DFT results

Task: estimate the GGA-PBEsol result for the point defect Fe_Ni (4-fold site) in orthorhombic ZnNi3Ca2Si4 in C222 (substitution level 1/9) (remark: doubtful).
Answer: total magnetic moment per cell 1.328 Bohr magnetons

Q: What does r²SCAN give for the neutral point defect Sc_Ir in B2 IrSc (32 atoms per supercell) (remark: doubtful)?
A: The total magnetic moment per cell is 0.287 Bohr magnetons and the maximum atom-resolved spin moment is 0.116 Bohr magnetons.

Q: What does GGA-PBEsol give for the point defect In_Hf in cubic V2HfO7 in Pa-3 (substitution level 1/4)?
A: The total magnetic moment per cell is 1 Bohr magnetons and the maximum atom-resolved spin moment is 0.058 Bohr magnetons.

Q: What does LDA+U give for the point defect Nb_Sn in chalcopyrite-type SnZnSb2 (substitution level 1/8) (remark: doubtful: the moment doesn't fit the electron count, so bands are partly filled on this k-mesh)?
A: The total magnetic moment per cell is 0.751 Bohr magnetons and the maximum atom-resolved spin moment is 0.481 Bohr magnetons.

Q: What does DD-RSH-CAM give for the point defect F_O in monoclinic H4CrO2Cl2 in C2/m (substitution level 1/6) (remark: not the ground state)?
A: The total magnetic moment per cell is 13 Bohr magnetons.

Task: estimate the HSE result for the point defect Cr_Ta (6-fold site) in ε-TaN in P-62m (16.7% Cr doping) (remark: doubtful: the cells may differ in a second way, such as a distortion that only some of them made, so their differences needn't come from the stated change).
Answer: total magnetic moment per cell 1.601 Bohr magnetons and maximum atom-resolved spin moment 2.233 Bohr magnetons

Q: What does r²SCAN give for the point defect Pd_Ca in K2NiF4-type Ca2SiO4 (substitution level 1/10)?
A: The total magnetic moment per cell is 1.999 Bohr magnetons and the maximum atom-resolved spin moment is 1.324 Bohr magnetons.

Q: What does BLYP give for the neutral point defect Cu_i in monoclinic MoLi2OF5 in Cm (27 atoms per supercell) (remark: doubtful: the moment doesn't fit the electron count, so bands are partly filled on this k-mesh)?
A: The total magnetic moment per cell is 3.76 Bohr magnetons and the maximum atom-resolved spin moment is 1.449 Bohr magnetons.

Q: What does GGA-PBEsol give for the point defect N_O (site 3 of 6) in triclinic VZnSc2O6 in P1 (substitution level 1/18)?
A: The total magnetic moment per cell is 2 Bohr magnetons and the maximum atom-resolved spin moment is 0.767 Bohr magnetons.

Task: estimate the rVV10 result for the point defect Pb_Ag in orthorhombic AgC4N3 in Ima2 (substitution level 1/4).
Answer: total magnetic moment per cell 1 Bohr magnetons and maximum atom-resolved spin moment 0.177 Bohr magnetons

Task: estimate the SCAN+rVV10 result for the neutral point defect Va_V (site 1 of 2) in trigonal MoWV2Te8 in P3m1 (48 atoms per supercell) (remark: doubtful: the moment doesn't fit the electron count, so bands are partly filled on this k-mesh).
Answer: total magnetic moment per cell 5.224 Bohr magnetons and maximum atom-resolved spin moment 1.294 Bohr magnetons

Task: estimate the r2SCAN+D3(BJ) result for the point defect Sb_Se in orthorhombic AgYBaS2Se in Cmcm (substitution level 1/6).
Answer: total magnetic moment per cell 1 Bohr magnetons and maximum atom-resolved spin moment 0.242 Bohr magnetons

Q: What does HSE give for the neutral point defect Si_i in langasite Ba3Fe3Si2TaO14 (46 atoms per supercell) (remark: not the ground state)?
A: The total magnetic moment per cell is 26 Bohr magnetons and the maximum atom-resolved spin moment is 4.007 Bohr magnetons.

Task: estimate the GGA-PBEsol result for the point defect Cs_Ba (site 2 of 3) in γ-Ta2Ba4O9 in P63/m (substitution level 1/8).
Answer: total magnetic moment per cell 1 Bohr magnetons and maximum atom-resolved spin moment 0.100 Bohr magnetons

Q: What does GGA-PBEsol give for the point defect Ag_Bi in rhombohedral FeBiO3 in R3c (substitution level 1/6)?
A: The total magnetic moment per cell is 0.000 Bohr magnetons and the maximum atom-resolved spin moment is 3.465 Bohr magnetons.

Task: estimate the r2SCAN+SOC result for the point defect Na_Si (site 6 of 7) in 21R-SiC (14.3% Na doping) (remark: doubtful: the moment doesn't fit the electron count, so bands are partly filled on this k-mesh).
Answer: total magnetic moment per cell 0.876 Bohr magnetons, maximum atom-resolved spin moment 0.270 Bohr magnetons and maximum absolute local orbital moment 0.000 Bohr magnetons

Q: What does GGA-PBEsol give for the point defect Na_Ca in orthorhombic CaCl2 in Pbcn (substitution level 1/8)?
A: The total magnetic moment per cell is 0.925 Bohr magnetons and the maximum atom-resolved spin moment is 0.103 Bohr magnetons.

Task: estimate the r²SCAN result for the point defect Pb_Na in rhombohedral NaBS2 in R-3c (16.7% Pb doping).
Answer: total magnetic moment per cell 1 Bohr magnetons and maximum atom-resolved spin moment 0.140 Bohr magnetons

Q: What does GGA-PBEsol give for the point defect F_O in orthorhombic PdRb2O2 in Immm (substitution level 1/14)?
A: The total magnetic moment per cell is 1 Bohr magnetons and the maximum atom-resolved spin moment is 0.472 Bohr magnetons.

Task: estimate the LDA result for the neutral point defect Vac_S in rhombohedral BaS in R-3m (32-atom simulation cell, +0.8% equibiaxial strain parallel to (111)) (remark: doubtful: a missing or small moment may come from starting with too little spin, or none).
Answer: total magnetic moment per cell 0.000 Bohr magnetons and maximum atom-resolved spin moment 0.000 Bohr magnetons

Q: What does r2SCAN+rVV10 give for the point defect Se_S in trigonal CrKS2O8 in P-3 (substitution level 1/6)?
A: The total magnetic moment per cell is 9 Bohr magnetons and the maximum atom-resolved spin moment is 2.553 Bohr magnetons.

Task: estimate the GGA-PBEsol result for a neutral B vacancy in AlB3N4 in P-43m (32-atom cell).
Answer: total magnetic moment per cell 0.914 Bohr magnetons and maximum atom-resolved spin moment 0.139 Bohr magnetons

Task: estimate the LDA result for the point defect Se_Cl (site 3 of 3) in orthorhombic Zn2Cl3Br in Pmm2 (substitution level 1/12).
Answer: total magnetic moment per cell 0.999 Bohr magnetons and maximum atom-resolved spin moment 0.357 Bohr magnetons

Task: estimate the HSE result for the point defect P_S (site 1 of 2) in monoclinic Al2Cu2S3Te in C2 (substitution level 1/12) (remark: doubtful).
Answer: total magnetic moment per cell 1 Bohr magnetons